CdHg4Se2Te3 [R3m], (11-20) surface, 9.0 Å film by DFT (LDA) → specific surface energy 0.33 J m-2
Zr2CrZn [P4/mmm], (110) surface, 4.6 Å film by DFT-PBEsol → specific surface energy 1.80 J m-2
GdMn₂Si₂ [I4/mmm], (100) facet, thickness t = 5.8 Å by PET-OMat-S (machine-learned potential) → specific surface energy 2.31 J m-2
MgGa₃ [Pm-3m], (111) facet, thickness t = 7.2 Å by WC (remark: doubtful: it includes the strain energy of another functional's geometry) → specific surface energy 0.63 J m-2
Y2PdGa2 [C2/m], (010) surface, 6.4 Å film by PET-OMat-S (machine-learned potential) → specific surface energy 1.18 J m-2
Fe₂Ir₅Ni₂ [C2/m], (100) facet, thickness t = 10.5 Å by DFT-PBEsol (remark: not the ground state) → specific surface energy 3.56 J m-2
Co₃Zn₂Ge₂ [R-3m], (0001) facet, thickness t = 6.4 Å by MACE-MPA-0 (machine-learned potential) → specific surface energy 1.38 J m-2
Mn₄CuAl₅ [P4/mmm], (110) facet, thickness t = 3.9 Å by hybrid DFT (HSE06) (remark: doubtful: it includes the strain energy of another functional's geometry) → specific surface energy 1.38 J m-2
HfIrCuAl [F-43m], (110) facet, thickness t = 6.6 Å by r2SCAN+SOC → specific surface energy 1.82 J m-2
VNiGe [Pnma], (001) surface, 14.0 Å film by hybrid DFT (HSE06) (remark: doubtful: it includes the strain energy of another functional's geometry) → specific surface energy 2.18 J m-2
ZrIrAs [Imm2], (100) facet, thickness t = 4.1 Å by SevenNet-l3i5 (machine-learned potential) → specific surface energy 1.35 J m-2
alpha-PbO2-type stannic oxide, (110) facet, thickness t = 3.7 Å by rigid-ion Morse (force field) → specific surface energy 1.88 J m-2
Fe₂IrAl₃ [P4/mmm], (110) facet, thickness t = 8.2 Å by PET-OMat-S (machine-learned potential) → specific surface energy 1.91 J m-2
TaWN₂ [P3m1], (11-20) facet, thickness t = 7.5 Å by DFT-PBEsol (remark: doubtful: the cells may differ in a second way, such as a distortion that only some of them made, so their differences needn't come from the stated change) → specific surface energy 1.55 J m-2
ordered Mg₀.₄Zn₀.₆S [I-4m2], (100) facet, thickness t = 5.8 Å by SevenNet-0 (machine-learned potential) → specific surface energy 0.56 J m-2
Y₃ScIn₄ [P4/mmm], (110) facet, thickness t = 7.7 Å by hybrid DFT (HSE06) (remark: doubtful: it includes the strain energy of another functional's geometry) → specific surface energy 0.95 J m-2